First-principles data

* wolfram (W) (Im-3m, cubic), freestanding (110) thin film (t = 0.45 nm), 2 atomic layers, 300 K, current along [1-1-1]: RPBE on rescaled r2SCAN geometries (remark: not checked against measurements) width-normalised Sharvin conductance GSh/W 8.41 G₀/nm, ballistic conductance normalised to cross-sectional area 1.44 ×10¹⁵ S/m², area-normalized ballistic conductance relative to bulk 1.67, conductivity ratio σ/σ_bulk assuming equal, constant relaxation times 1.25
* amorphous HfO2/amorphous SiO2 stack sandwiched between TiN(001) electrodes with 1.7 additional oxygen atoms/nm², Ti atom (bonded to 6 N at 1.89 to 2.28 Å; bonded to the added N; in the electrode's outer plane against the amorphous HfO2) at N on O's site (2.0 Å into the amorphous HfO2 from the electrode's outer plane) in a stack: r2SCAN ΔSCF (remark: atoms' shifts narrowly missed their lab check; one small model of the interface) Fermi-level-referenced Ti 2p3/2 binding energy (calibrated with one measured line) 455.73 eV, shift in the titanium 2p binding energy from its average in the interior of the electrode in the structure without the defect 0.60 eV